{"formula": "Mo3Si", "sg": "Pm-3n", "case": "La on Mo's site", "xc": "DFT-r2SCAN", "Bader charge of La [e]": 0.64, "magnetic moment of La [μB]": 0, "relaxation volume [Å³]": 13.3, "shortest La-Mo distance [Å]": 2.49, "shortest La-Si distance [Å]": 2.86}
{"formula": "densified a-SiO2 with one extra La atom", "case": "charge: +1, configurational average over supercells", "xc": "DFT-r2SCAN", "remark": "the glass is a bond-switching model", "Bader charge of La (at the transition state of migration) [e]": 1.82, "net spin moment (at the transition state of migration) [μB]": 0.0, "distance from La to its nearest atom (at the transition state of migration) [Å]": 2.21, "strain energy of the glass (at the transition state of migration) [eV]": 5.47}
{"formula": "W", "sg": "Im-3m", "case": "La diffusion by exchange with a vacancy, on the W sublattice, in a pair with one W vacancy", "xc": "DFT-r2SCAN", "Bader charge of La (in the lowest state) [e]": 0.62, "magnetic moment of La (in the lowest state) [μB]": 0, "relaxation volume (in the lowest state) [Å³]": 3.3, "shortest La-W distance (in the lowest state) [Å]": 2.76}
{"formula": "IrAl", "sg": "Pm-3m", "case": "La migration by the vacancy mechanism, on Ir's site, paired with a vacancy of Ir", "xc": "DFT-r2SCAN", "Bader charge of La (in the lowest state) [e]": 0.86, "magnetic moment of La (in the lowest state) [μB]": 0, "relaxation volume (in the lowest state) [Å³]": 14.5, "shortest La-Al distance (in the lowest state) [Å]": 2.71, "shortest La-Ir distance (in the lowest state) [Å]": 2.79}